{"compound": "Li3CeSb2", "space_group": "P-3m1", "method": "r2SCAN meta-GGA", "number of electrons in occupied 5d states per Ce atom": 1.9, "number of electrons in occupied 4f states per Ce atom": 1.2, "cerium 4f band centre (filled states only, valence band top at zero) [eV]": -0.09, "number of electrons in occupied 5s states per Sb atom": 1.6, "antimony 5s band centre (filled states only, valence band top at zero) [eV]": -8.74, "number of electrons in occupied 5p states per Sb atom": 4.3}
{"compound": "Ba6Ge2I3Cl", "space_group": "C2/m, no. 12", "method": "r2SCAN+rVV10", "number of electrons in occupied 5p states per I atom": 5.7, "occupied I 5p band center relative to the Fermi level [eV]": -4.77, "number of electrons in occupied 3p states per Cl atom": 5.8, "occupied Cl 3p band center relative to the Fermi level [eV]": -6.18}
{"compound": "Pd7Te4", "space_group": "P21212, no. 18", "method": "r2SCAN meta-GGA", "number of electrons in occupied 4d states per Pd atom": 9.3, "occupied Pd 4d band center relative to the Fermi level [eV]": -2.72, "number of electrons in occupied 5s states per Te atom": 1.8, "occupied Te 5s band center relative to the Fermi level [eV]": -12.14, "number of electrons in occupied 5p states per Te atom": 4.0, "occupied Te 5p band center relative to the Fermi level [eV]": -4.10}
{"compound": "Pd3Se", "space_group": "Immm, no. 71", "method": "r2SCAN meta-GGA", "number of electrons in occupied 4d states per Pd atom": 9.3, "occupied Pd 4d band center relative to the Fermi level [eV]": -2.56, "number of electrons in occupied 4p states per Se atom": 4.1, "occupied Se 4p band center relative to the Fermi level [eV]": -5.34}
{"compound": "GaCo3Sm3", "space_group": "Cmcm, no. 63", "method": "r2SCAN meta-GGA", "number of electrons in occupied 5d states per Sm atom": 2.3, "occupied Sm 5d band center relative to the Fermi level [eV]": -1.97, "number of electrons in occupied 3d states per Co atom": 7.8, "occupied Co 3d band center relative to the Fermi level [eV]": -2.17, "number of electrons in occupied 4s states per Ga atom": 1.2, "occupied Ga 4s band center relative to the Fermi level [eV]": -6.89}
{"compound": "Ba6TlTe2I3", "space_group": "C2/m, no. 12", "method": "r2SCAN+rVV10", "number of electrons in occupied 5s states per Te atom": 1.9, "occupied Te 5s band center relative to the Fermi level [eV]": -11.36, "number of electrons in occupied 5p states per Te atom": 5.4, "occupied Te 5p band center relative to the Fermi level [eV]": -3.08, "number of electrons in occupied 5p states per I atom": 5.7, "occupied I 5p band center relative to the Fermi level [eV]": -5.04}
{"compound": "BaLaB2O6", "space_group": "C2/c, no. 15", "method": "r2SCAN meta-GGA", "number of electrons in occupied 2p states per B atom": 1.0, "occupied B 2p band center relative to the Fermi level [eV]": -3.87, "number of electrons in occupied 2p states per O atom": 4.9, "occupied O 2p band center relative to the Fermi level [eV]": -2.32}
{"compound": "PaFeCsO5", "space_group": "C2/c, no. 15", "method": "r2SCAN+U", "number of electrons in occupied 5f states per Pa atom": 1.5, "protactinium 5f band centre (filled states only, valence band top at zero) [eV]": -1.89, "number of electrons in occupied 2p states per O atom": 4.8, "oxygen 2p band centre (filled states only, valence band top at zero) [eV]": -2.05}
{"compound": "Ga3Au4Sb3", "space_group": "P3m1, no. 156", "method": "r2SCAN meta-GGA", "number of electrons in occupied 5d states per Au atom": 9.6, "occupied Au 5d band center relative to the Fermi level [eV]": -5.39, "number of electrons in occupied 4s states per Ga atom": 1.4, "occupied Ga 4s band center relative to the Fermi level [eV]": -6.05, "number of electrons in occupied 4p states per Ga atom": 2.0, "occupied Ga 4p band center relative to the Fermi level [eV]": -4.13}
{"compound": "W3La2Si4", "space_group": "P21/c, no. 14", "method": "r2SCAN meta-GGA", "number of electrons in occupied 5d states per La atom": 2.6, "occupied La 5d band center relative to the Fermi level [eV]": -3.15, "number of electrons in occupied 4f states per La atom": 0.2, "occupied La 4f band center relative to the Fermi level [eV]": -2.01, "number of electrons in occupied 5d states per W atom": 5.1, "occupied W 5d band center relative to the Fermi level [eV]": -2.56}
{"compound": "YAgZn4", "space_group": "F-43m", "method": "r2SCAN meta-GGA", "number of electrons in occupied 4d states per Y atom": 2.8, "occupied Y 4d band center relative to the Fermi level [eV]": -2.64, "number of electrons in occupied 4d states per Ag atom": 9.8, "occupied Ag 4d band center relative to the Fermi level [eV]": -5.19, "number of electrons in occupied 3d states per Zn atom": 10, "occupied Zn 3d band center relative to the Fermi level [eV]": -7.87}
{"compound": "BaCa5Zn6", "space_group": "Cmmm", "method": "r2SCAN meta-GGA", "number of electrons in occupied 5p states per Ba atom": 6.0, "occupied Ba 5p band center relative to the Fermi level [eV]": -13.67, "number of electrons in occupied 3d states per Zn atom": 10, "occupied Zn 3d band center relative to the Fermi level [eV]": -7.19}
{"compound": "ZnTiSiO5", "space_group": "Cc", "method": "r2SCAN meta-GGA", "number of electrons in occupied 2p states per O atom": 5.1, "oxygen 2p band centre (filled states only, valence band top at zero) [eV]": -2.56}
{"compound": "C12H36Cl2P4W", "space_group": "I-42m, no. 121", "method": "r2SCAN+rVV10", "number of electrons in occupied 5d states per W atom": 5.1, "tungsten 5d band centre (filled states only, valence band top at zero) [eV]": -1.85, "number of electrons in occupied 2p states per C atom": 3.6, "number of electrons in occupied 3p states per P atom": 2.9, "number of electrons in occupied 1s states per H atom": 0.6, "hydrogen 1s band centre (filled states only, valence band top at zero) [eV]": -6.65}
{"compound": "GaPd2MgLa", "space_group": "I-4m2, no. 119", "method": "r2SCAN meta-GGA", "number of electrons in occupied 4s states per Ga atom": 1.4, "occupied Ga 4s band center relative to the Fermi level [eV]": -6.55, "number of electrons in occupied 4p states per Ga atom": 2.5, "occupied Ga 4p band center relative to the Fermi level [eV]": -2.85}
{"compound": "SnAg2Pd6", "space_group": "C2/m, no. 12", "method": "r2SCAN meta-GGA", "number of electrons in occupied 5p states per Sn atom": 2.5, "occupied Sn 5p band center relative to the Fermi level [eV]": -4.07}